Calculations on WF6 adsorbed on a full inhibitor layer of aniline (bound by aniline + OH* → C6H6N* + H2O; 4.5 per nm²), less one molecule per cell, on amorphous Al$_{2}$O$_{3}$ film surface with an areal OH density of 7.2/nm² (1.11 nm² surface unit cell) with HSE06-D3(BJ)//r2SCAN+rVV10 (remark: not checked against measurements; one patch of a glass that a learned potential made; the slab has a lower form) yield a molecular ΔE$_{ads}$ (negative for binding) of -0.74 eV.

Calculations on CF$_{4}$ on the clean, siloxane-closed (0001) surface of α-quartz SiO$_{2}$ (molecular adsorbate, areal density 0.70 nm⁻²) with r2SCAN+rVV10 yield an E$_{def}$,surf of 0.00 eV, an adsorbate deformation energy of 0.00 eV, an interaction energy between the distorted adsorbate and distorted surface of -0.21 eV, an adsorption energy contribution from nonlocal vdW correlation of -0.14 eV, an adsorption-induced change in zero-point energy of 0.01 eV and a highest harmonic wavenumber of the adsorbate of 1236 cm⁻¹.

Calculations on a short-circuited Ru(0001)/Hf$_{0.5}$Zr$_{0.5}$O$_{2}$(111)/Ru(0001) capacitor with a polar Pca2_1 film (6 cation planes thick, ordered alloy, hcp Ru strained to fit the film, abrupt single-domain model, polarization counted from cubic fluorite, with 1/2 O removed and 1/2 N added for each outermost cation at its top interface, polarized away from the top interface, planes counted from the interface that the polarization points away from) with r2SCAN+rVV10 (remark: not checked against measurements) yield a mean cation Bader charge q$_{Bader}$ in cation plane 1 of 2.54 e, a mean cation Bader charge q$_{Bader}$ in cation plane 2 of 2.67 e, a mean cation Bader charge q$_{Bader}$ in cation plane 3 of 2.67 e, a mean cation Bader charge q$_{Bader}$ in cation plane 4 of 2.67 e, a mean cation Bader charge q$_{Bader}$ in cation plane 5 of 2.67 e and a mean cation Bader charge q$_{Bader}$ in cation plane 6 of 2.51 e.

Calculations on TiO$_{2}$:Al (rutile, 2 Al_Ti + 1 V_O in 8 f.u.) (fully strained single-domain (101) epilayer on SnO$_{2}$, lowest-energy configuration sampled, SG P1, axes as in ideal rutile, at 0 K and constant strain) with DFT (PBEsol) (remark: the same calculation in r2SCAN+rVV10 missed its lab check; the cell is polar, so this may be a frozen ferroelectric's response; undoped rutile TiO2 comes out much too soft) yield an avg. static dielectric constant κ of 57.7, a static dielectric constant ε$_{s}$ normal to the film plane of 70.9, a static relative permittivity along the a axis of 35.5, a static permittivity in the b direction of 39.4 and a zero-frequency relative permittivity for E ∥ c of 98.1.